First-principles data

* Sc(Me-amd)3 adsorbed on Sc/Si-terminated ScSi(010) (axes c < a < b), Me-amd: N,N'-dimethylacetamidinate: rev-vdW-DF2 change in zero-point energy upon adsorption 0.08 eV, q_Bader(ads) -0.69 e, ΔWF on adsorption, 1.6 nm² per adsorbate -0.87 eV, harmonic ν_max of the adsorbate 3070 cm^-1
* Al(hfac)(CH3)2 adsorbed on Al/Cu-terminated η2-CuAl(001) (axes b < c < a), hfac: hexafluoroacetylacetonate: rev-vdW-DF2 change in zero-point energy upon adsorption -0.03 eV, q_Bader(ads) -1.84 e, ΔWF on adsorption, 1.48 nm² per adsorbate 0.34 eV, harmonic ν_max of the adsorbate 3098 cm^-1
* Ru(Me-amd)2(CO)2 adsorbed on Al/Ru-terminated RuAl(110), Me-amd: N,N'-dimethylacetamidinate: rev-vdW-DF2 (remark: some starts fell apart, so it may be short-lived) change in zero-point energy upon adsorption 0.04 eV, q_Bader(ads) -1.75 e, ΔWF on adsorption, 1.77 nm² per adsorbate -0.84 eV, harmonic ν_max of the adsorbate 3092 cm^-1
* Rh(100) with adsorbed CHCCHCHCCH: rev-vdW-DF2 change in zero-point energy upon adsorption 0.04 eV, q_Bader(ads) -0.74 e, ΔWF on adsorption, 1.16 nm² per adsorbate -0.58 eV, harmonic ν_max of the adsorbate 3009 cm^-1
* SiFI3 adsorbed on the (110) facet of Mo5Si3 with Si as the terminating layer: rev-vdW-DF2 change in zero-point energy upon adsorption 0 eV, q_Bader(ads) -0.10 e, ΔWF on adsorption, 1.01 nm² per adsorbate -0.33 eV, harmonic ν_max of the adsorbate 833 cm^-1
* CH3N(CH3)CH2CHNCH3 adsorbed on the (10-11) facet of Ni2Al3 with Al as the terminating layer: rev-vdW-DF2 change in zero-point energy upon adsorption 0.05 eV, q_Bader(ads) -1.58 e, ΔWF on adsorption, 1.21 nm² per adsorbate -0.60 eV, harmonic ν_max of the adsorbate 3029 cm^-1